Formula & Case & Method & Remark & ²⁹Si A-tensor principal component of least magnitude [MHz] & Middle principal silicon-29 HFC value by magnitude [MHz] & ²⁹Si HF tensor principal value Aii (largest in magnitude) [MHz] \\
\hline
Si & Sc interstitial defect, charge +1, spin 1, about C3v symmetry, nucleus: Si with 4 Si at 2.35 to 2.36 Å, 4.53 Å from the atom with the most spin, mean of 6 alike & HSE06 hybrid DFT & the ground state is unsure; the isotropic part lacks core polarization & -12.1 & -12.2 & -12.7 \\